Simulation summary

Formula & Symmetry & Theory & Result \\
\hline
Mn3TiP2 & #12 & r2SCAN & partial DOS of Ti 3d states at EF per eV and Ti atom 0.69; partial DOS of Mn 3d states at EF per eV and Mn atom 0.52; partial DOS of P 3p states at EF per eV and P atom 0.10 \\
Y2NiGa10 & I4/mmm & r2SCAN & partial DOS of Y 4d states at EF per eV and Y atom 0.23; partial DOS of Ni 3d states at EF per eV and Ni atom 0.28; partial DOS of Ga 4s states at EF per eV and Ga atom 0.055; partial DOS of Ga 4p states at EF per eV and Ga atom 0.12 \\
Pd5CuGa6 & Cmmm & r2SCAN & partial DOS of Pd 4d states at EF per eV and Pd atom 0.19; partial DOS of Cu 3d states at EF per eV and Cu atom 0.072; partial DOS of Ga 4s states at EF per eV and Ga atom 0.075; partial DOS of Ga 4p states at EF per eV and Ga atom 0.24 \\
PtTl2I5 & #69 & r2SCAN+rVV10 & partial DOS of Tl 6s states at EF per eV and Tl atom 0.002; partial DOS of Tl 6p states at EF per eV and Tl atom 0.002; partial DOS of Pt 5d states at EF per eV and Pt atom 0.16; partial DOS of I 5p states at EF per eV and I atom 0.060 \\
Pt6Ir2Rh & #69 & r2SCAN & partial DOS of Rh 4d states at EF per eV and Rh atom 1.66; partial DOS of Ir 5d states at EF per eV and Ir atom 1.92; partial DOS of Pt 5d states at EF per eV and Pt atom 1.13 \\
GdNiGa4 & Cmcm & r2SCAN & partial DOS of Gd 5d states at EF per eV and Gd atom 0.41; partial DOS of Gd 4f states at EF per eV and Gd atom 0.057; partial DOS of Ni 3d states at EF per eV and Ni atom 0.30; partial DOS of Ga 4s states at EF per eV and Ga atom 0.048; partial DOS of Ga 4p states at EF per eV and Ga atom 0.20 \\
W5Al & Cmmm & r2SCAN & partial DOS of W 5d states at EF per eV and W atom 0.42; partial DOS of Al 3p states at EF per eV and Al atom 0.061 \\
Mg3Li12Si4 & #220 & r2SCAN & partial DOS of Si 3p states at EF per eV and Si atom 0.094 \\